## ReSTe3W [P3m1]
rev-vdW-DF2 results
density of states within about 0.2 eV of the Fermi level: 0.549 states/eV per atom

## SrSnO3 [Imma], -4.5% biaxial strain in the (001) plane, other dimensions held
rigid-ion Morse (force field) results
remark: without LO-TO splitting
highest zone-center phonon: 967 cm⁻¹

## ordered ZnS0.5Se0.5 [Cm]
PBEsol results
formation energy: -0.73 eV per atom

## BiRuFe2O6 [R3]
PBE results
volume: 11.9 Å³ per atom